At the PBE+D3(BJ) level, Ta substituting for Mo (site 2 of 2) in WMo3Se8 (space group P-6m2) (1 in 9) shows a unit cell dimension a of 3.291 Å, a unit cell dimension c of 25.30 Å, an average distance from the impurity site to the 6 nearest atoms of 2.562 Å and an atomic volume change ΔΩ/Ω0 of 0.333 %. According to HSE06@PBE, the MgCd₂C₃N₆(010) surface (space group C2/m) (10.3 Å thick film) has a calculated energy gap of 3.39 eV. At the DFT-PBEsol level, CaSnTe₂ (space group P4/mmm) shows a modulus of rigidity (Hill average) of 23.84 GPa, a Young's modulus E in the Hill approximation of 60.54 GPa, a Poisson's ratio νH in the Hill approximation of 0.270, an isotropic aggregate VP of 3.719 km s⁻¹, a polycrystalline transverse sound velocity of 2.089 km s⁻¹ and an elastic Debye temperature θD of 219.2 K. At the DFT (LDA) level, the (010) surface of MnNiP (space group Pnma) (5.2 Å film) shows a calculated energy gap of 0.00 eV. According to DFT-r2SCAN, a neutral Cl monovacancy in a sheet of TiAsCl (supercell size: 36 atoms) (remark: doubtful: the moment doesn't fit the electron count, so bands are partly filled on this k-mesh) has a total magnetic moment per cell of 0.876 μ_B and a maximum local spin moment of 0.086 μ_B. According to DFT-PBE, the InAu₂BiSb₂(11-20) surface (space group R3m) (9.3 Å thick film) has an E_surf of 0.38 J/m^2. According to revPBE, the L10 PtZn(110) surface (space group P4/mmm) (6.1 Å thick film) has a calculated energy gap of 0.00 eV. According to DFT (LDA), Ga substituting for Pb in PbTiO3 (space group Pm) (1 in 6) (remark: doubtful) has a total magnetic moment per cell of 1 μ_B. At the HSE06@PBE level, KHInBP2O9 (space group P-1) shows a calculated energy gap of 5.96 eV. According to DFT (LDA), a two-dimensional crystal of PdTa₂S₄Se₂ (space group C2/m) (2-layer-thick film) has a work function φ of 5.71 eV. According to DFT-PBEsol, hcp Sc (space group P63/mmc) has a DOS near EF (about ±0.4 eV) of 1.700 states/eV per atom. At the r2SCAN+D4 level, the (11-20) surface of In5P3Sb2 (space group R3m) (4.3 Å film) shows a calculated lowest direct band-gap energy E_dir of 1.899 eV. According to HSE06@PBE, GeS₂ (space group P4₂/nmc) has a calculated lowest direct band-gap energy E_dir of 2.293 eV. At the DFT-PBE level, a neutral Ge-on-Si antisite (6-fold site) in GeSi5N8 (space group R-3m) (28-atom cell) shows a calculated largest Eg near the Fermi energy of 2.184 eV and a calculated ε(lowest unoccupied) − ε(highest occupied) of 2.184 eV. At the DFT (LDA) level, the (11-20) surface of Cd4HgS5 (space group R3m) (4.2 Å film) shows an electron affinity χ of 4.26 eV. According to SevenNet-0+D3(BJ) (machine-learned potential), a neutral native F interstitial in CdPtF₆ (space group R-3) (supercell size: 32 atoms, reference: pure elements) has a formation energy E_f of 0.08 eV. According to DFT-PBE, the L1₁-ordered PtCu(11-20) surface (9.6 Å thick film) has a work function φ of 4.85 eV. At the DFT-PBEsol level, a (100)-oriented film of ordered Zr₀.₅Ti₀.₅Si (around 7 Å in thickness, indices relative to the ordered structure's axes) shows a DOS near EF (about ±0.2 eV) of 0.609 states/eV per atom. At the HSE06@PBE level, the LiAgCl₂(110) surface (space group P4/mmm) (10.7 Å thick film) shows a calculated energy gap of 2.97 eV. According to DFT-PBE, SnGeSi₁₀ (space group Cm) has a ρ of 3.005 g/cm^3, a mean nearest-neighbour (NN) spacing of 2.386 Å, a unit cell dimension a of 6.838 Å, a unit-cell parameter b of 11.84 Å, a unit cell dimension c of 6.838 Å and an angle β between the conventional lattice vectors a and c of 109.5 deg. According to PET-MAD-S 1.6 (machine-learned potential), TaVN₂ (space group P-6) has a modulus of rigidity (Hill average) of 193.2 GPa, a Young's modulus E in the Hill approximation of 479.3 GPa, an elastic stiffness constant C11 of 558.1 GPa, an elastic stiffness constant C12 of 227.5 GPa, an elastic stiffness constant C13 of 129.5 GPa and an elastic stiffness constant C33 of 684.3 GPa. According to PBE+D3(BJ), Hf₂ZrS₂Se₄ (space group Cm) has a mh* (harmonic average over directions) of 0.274 mₑ. At the Stillinger-Weber (force field) level, CdHgSTe (space group Cm) shows a modulus of rigidity (Hill average) of 20.70 GPa, a Young's modulus E in the Hill approximation of 54.71 GPa, a Poisson's ratio νH in the Hill approximation of 0.322, an isotropic aggregate VP of 3.417 km s⁻¹, a polycrystalline transverse sound velocity of 1.753 km s⁻¹ and an elastic Debye temperature θD of 190.0 K. At the DFT (LDA) level, Mn2SeTe (space group Cm) shows a maximum local spin moment of 4.229 μ_B. According to SCAN, the ordered Sc₀.₅In₀.₅N(10-10) surface (space group R-3m) (4.7 Å thick film) (remark: doubtful: it includes the strain energy of another functional's geometry) has an E_surf of 2.72 J/m^2. At the DFT-PBEsol level, a substitutional N impurity at the O site (next to 2 Ge and 1 Sn) in ordered Sn₀.₅Ge₀.₅O₂ (space group Cmmm) (site fraction 1/16) shows a total magnetic moment per cell of 1 μ_B and a maximum local spin moment of 0.586 μ_B. At the DFT-PBE level, the (110) surface of Heusler Ni2MnSn (space group Fm-3m) (8.4 Å film) shows a DOS near EF (about ±0.2 eV) of 0.623 states/eV per atom, a near-EF spin polarization of -30.04 % and a maximum local spin moment of 4.036 μ_B. According to DFT-r2SCAN, the HfSi₂C₃(110) surface (space group Cmc2₁) (9.9 Å thick film) has a valence band maximum below the vacuum level of 3.73 eV. At the DFT-r2SCAN level, P substituting for Se in ZrSSe (space group Imma) (1 in 8) shows a unit cell dimension a of 7.384 Å, a unit-cell parameter b of 7.630 Å, a unit cell dimension c of 10.64 Å, an average distance from the impurity site to the 3 nearest atoms of 2.581 Å and an atomic volume change ΔΩ/Ω0 of -1.027 %. According to PW91, Si₆GeC₅ (space group Pm) (remark: doubtful: it includes the strain energy of another functional's geometry) has a heat of formation of 0.34 eV atom⁻¹. At the DFT-PBEsol level, the tetragonal LaC₂(001) surface (13.1 Å thick film) shows a DOS near EF (about ±0.2 eV) of 0.330 states/eV per atom. At the DFT-PBE level, B substituting for C in rock-salt TiC (space group Fm-3m) (1 in 27) shows a DOS near EF (about ±0.4 eV) of 0.170 states/eV per atom.